DFT results

Task: estimate the r2SCAN meta-GGA result for Fe2 Ni1 W2 (Cmmm) (remark: doubtful: the cell and its end members may not have kept one structure).
Answer: enthalpy of mixing ΔH_mix from the Fmmm end members Fe4Ni and W4Ni 336.7 meV/atom